Simulation summary

optB88-vdW//r2SCAN+rVV10 predicts that the reaction [C6H6N]* + Mo(C6H6)2 → [C6H6N]Mo(C6H6)* + C6H6 at a full inhibitor layer of aniline (bound by aniline → C6H6N* + ½ H2; 4.5 per nm²), less one molecule per cell, on clean (100) surface of TiN (lateral cell area: 1.78 nm²) (remark: not checked against measurements; an unconfirmed saddle; other bonds change too) has an activation barrier from the adsorbed state of 1.96 eV.

ωB97M-V//r2SCAN+rVV10 gives the reaction WF6 → WF5* + F* (opening one of the surface's Si-O bonds) on methylated a-SiO2 representing SiOCH, with surface densities of 2.8 nm⁻² for Si-CH3 and 1.4 nm⁻² for OH (lateral cell area: 1.45 nm²) (remark: r2SCAN+rVV10 missed its lab check on barriers; one patch of a glass that a learned potential made; the slab may have a lower form) an activation barrier from the adsorbed state of 0.97 eV and a transition-state energy referenced to the reactants at infinite separation of 0.48 eV.

rev-vdW-DF2//r2SCAN+rVV10 gives the reaction H* + H* → H2(g) (recombinative desorption) at the two atoms of the upper terrace's last dimer (Si-H and Ge-H) on otherwise clean Si(001)-(2×1) with rebonded SB step edges (4.73 nm² slab cell) (remark: r2SCAN+rVV10 missed its lab check on barriers; the steps were kept buckled, though a level form with spins is lower in some methods) a forward activation energy of 1.94 eV.

ωB97M-V//r2SCAN+rVV10 gives the reaction Hacac → acac* + H* (by O-H scission; Hacac = acetylacetone (enol)) on amorphous HfO2 with 6.7 OH per nm² (1.19 nm² cell) (remark: r2SCAN+rVV10 missed its lab check on barriers; one patch of a glass that a learned potential made) an activation barrier from the adsorbed state of 0.35 eV and a transition-state energy referenced to the reactants at infinite separation of -1.17 eV.

r2SCAN+rVV10 predicts that the etch step CCl4(g) → CCl (on 3 W) + 3 Cl (each on 3 W) (CCl4 breaking its C-Cl bond) on bare W(110) (1.13 nm² cell) (remark: not checked against measurements; no saddle was found) has a barrier height measured from the initial state of the reaction path of 0.00 eV.

RPBE//r2SCAN+rVV10 predicts that the reaction SiH3* + H* → SiH2* + H2(g) (elimination from an adsorbed fragment; the group's H leaves with the other site's H) at two neighbouring rebonded atoms at a step's foot (Si-SiH3 and Si-H) on otherwise H-covered Si(001)-2×1 with rebonded SB steps (4.73 nm² cell) (remark: not checked against measurements) has a forward activation energy of 2.92 eV and an energy barrier of the reverse surface reaction, from adsorbed products of 1.86 eV.

RPBE//r2SCAN+rVV10 gives the reaction AsH3(g) + H* → AsH2* + H2(g) (exchange with a surface group; the two bonds swap partners) at a surface Ge atom on H/Ge(111) (1.25 nm² slab cell) (remark: not checked against measurements) an activation energy from the adsorbed state of 1.73 eV, an apparent barrier referenced to separated reactants of 1.86 eV, an energy barrier of the reverse surface reaction, from adsorbed products of 2.13 eV and an energetic span δE, max(Ej − Ei) with state j after state i, desorption included of 1.86 eV.

r2SCAN+rVV10 predicts that the reaction P-O + NH3 → P-NH2 + H-O of one molecule with one P-O bond in phosphosilicate glass (PSG) with P:Si = 1:8 (Si32P4O74 model) (at the bond with the most stable TS found) (remark: barely checked against measurements; the glass is a bond-switching model; probably about 0.2 eV too low, to judge by coupled cluster on molecules; a higher saddle may lie on the way) has an E_act with respect to the molecule's most favorable state next to the bond of 1.39 eV.

r2SCAN+rVV10 predicts that the reaction O-H* + TiCl4 → O-TiCl3* + HCl (first ligand exchange) on hydroxylated anatase TiO2(001), with 4.7 terminal OH per nm² (1.28 nm² cell) (remark: this method missed its lab check on barriers; a more strongly bound state lies off this path; other bonds change too) has an activation energy from the adsorbed state of 0.24 eV and an energetic span δE, max(Ej − Ei) with state j after state i, desorption included of 0.69 eV.

HSE06-D3(BJ)//r2SCAN+rVV10 predicts that the etch step (*N)2TiF2 + H2O(g) → (*N)TiF2(OH) + *NH (H2O breaking the Ti-N back bond; once the site has reacted with 1 HF; Ti in place of the reacting Si atom; the site also has a dative bond to *NH2) on β-Si3N4(0001) with 6.0 NH2 and 6.0 NH per nm² (1.50 nm² cell) (remark: r2SCAN+rVV10 missed its lab check on barriers) has an activation energy from the adsorbed state of 0.65 eV, a ΔE‡ measured from the separated reactants of 0.16 eV and an activation energy of the reverse reaction of 0.27 eV.

r2SCAN+rVV10 gives the reaction C2H3O2* + NH3 → AcOH + NH2* at a full inhibitor layer of acetic acid (bound by AcOH → C2H3O2* + ½ H2; 7.6 per nm²) on bare Ru(0001) surface (lateral cell area: 1.57 nm²) (remark: this method missed its lab check on layers' densities and losses; includes a rearrangement of the surface) an activation barrier from the adsorbed state of 1.50 eV.

RPBE//r2SCAN+rVV10 predicts that the etch step (*C)3Si(OH) + H2O(g) → (*C)2Si(OH)2 + *CH (H2O breaking the Si-C back bond) on 4H-SiC(0001), with one OH on each top Si atom (0.98 nm² cell) (remark: r2SCAN+rVV10 missed its lab check on barriers; a higher saddle may lie on the way; on the hexagonally stacked one of this polytype's two terraces; the saddle covers only a later part of the step) has an activation energy from the adsorbed state of 4.04 eV and a ΔE‡ measured from the separated reactants of 3.99 eV.

r2SCAN+rVV10 predicts that the reaction SiH3CH3(g) → SiH2CH3* + H* (dissociative adsorption; SiH2CH3 goes to the P atom and H to the Si atom) at the two atoms of one dimer (bare Si and bare P) on clean Si(001) 2×1 (2.36 nm² slab cell) (remark: this method missed its lab check on barriers) has an activation energy from the adsorbed state of 0.28 eV, an apparent barrier referenced to separated reactants of -0.02 eV, a reverse reaction barrier of 1.65 eV and a ΔE‡_overall, largest rise from any state to a subsequent one of 0.28 eV.

rev-vdW-DF2//r2SCAN+rVV10 predicts that the reaction C3H9Si* + H2 → C3H10Si + H* at a full inhibitor layer of chlorotrimethylsilane (bound by SiMe3Cl → SiC3H9* + Cl*; 2.0 per nm²) on bare Mo(110) surface (lateral cell area: 1.54 nm²) (remark: r2SCAN+rVV10 missed its lab check on layers' densities and losses; a barrierless path may exist; the products lie above the transition state; the saddle covers only an earlier part of the step) has an activation barrier from the adsorbed state of 0.20 eV and a transition-state energy referenced to the reactants at infinite separation of 0.12 eV.

ωB97M-V//r2SCAN+rVV10 predicts that the reaction C3H9Si* + H2 → C3H10Si + H* at a full inhibitor layer of chlorotrimethylsilane (bound by SiMe3Cl + H* → SiC3H9* + HCl; 2.7 per nm²) on amorphous Al2O3 with 7.2 OH/nm² (lateral cell area: 1.11 nm²) (remark: r2SCAN+rVV10 missed its lab check on layers' densities and losses; one patch of a glass that a learned potential made; the slab has a lower form) has an activation barrier from the adsorbed state of 2.39 eV, a transition-state energy referenced to the reactants at infinite separation of 2.32 eV, an energy change of reaction from isolated reactants to adsorbed products of 1.05 eV, an E(separated products) − E(separated reactants) of 1.50 eV and a desorption energy E_des of the gas-phase product of 0.44 eV.

rev-vdW-DF2//r2SCAN+rVV10 predicts that the reaction O-Sn(iPr)(NMe2)2* + H2O → O-Sn(iPr)(NMe2)(OH)* + HNMe2 (co-reactant's ligand exchange; following O-H* + Sn(iPr)(NMe2)3 → O-Sn(iPr)(NMe2)2* + HNMe2; the grafted Sn is bonded to two O of the surface) on amorphous InGaZnO4 with 6.9 OH/nm² (1.16 nm² slab cell) (remark: r2SCAN+rVV10 missed its lab check on barriers; one patch of a glass that a learned potential made) has an activation energy from the adsorbed state of 0.68 eV, an apparent barrier referenced to separated reactants of -0.13 eV and an energy barrier of the reverse surface reaction, from adsorbed products of 0.48 eV.

RPBE//r2SCAN+rVV10 predicts that the reaction N-AlMe2* + H → N-AlMe(CH2)* + H2 (hydrogen abstraction by a radical; following N-H* + AlMe3 → N-AlMe2* + CH4; the grafted Al is bonded to one N and one NH2 of the surface) on AlN(10-10) with NH2 and H coadsorbed on all surface Al and N sites, respectively (one per site) (periodic cell with a 0.93 nm² cross section) (remark: not checked against measurements) has an activation energy from the adsorbed state of 0.08 eV, an E(TS) − E(separated reactants) of 0.16 eV, a reverse energy barrier from the product state before desorption of 0.50 eV and an overall barrier height including desorption, max(Ej − Ei) over all states i and later states j of 0.16 eV.

HSE06-D3(BJ)//r2SCAN+rVV10 predicts that the reaction Mo(CO)5* + H2 → Mo(CO)4(H2)* + CO on hydroxylated monoclinic ZrO2(-111), with 4.5 bridging OH per nm², carrying the product of Mo(CO)6 → Mo(CO)5* + CO (1.33 nm² cell) (remark: not checked against measurements; the ligand could probably leave far faster unaided) has an activation barrier from the adsorbed state of 1.14 eV and a transition-state energy referenced to the reactants at infinite separation of 0.92 eV.

rev-vdW-DF2//r2SCAN+rVV10 predicts that the etch step *PtBr + *Br → PtBr2(g) (the Pt is an adatom, and takes Br from the terrace) on Pt(111) with its terrace covered by 0.9 Br per nm² (lateral cell area of 1.07 nm²) (remark: not checked against measurements; a higher saddle may lie on the way; its electronic state is in doubt) has a barrier height of 0.14 eV and a transition-state energy relative to the adsorbed products of 0.35 eV.